According to r²SCAN, Th solute at the Σ7(321)[-111] STGB of fcc Ir (solute on the roomiest Ir site, 0.83 nm² of boundary per solute atom) (remark: this method missed its lab check) has a segregation energy from a substitutional site in bulk Ir (negative if bound) of -2.26 eV.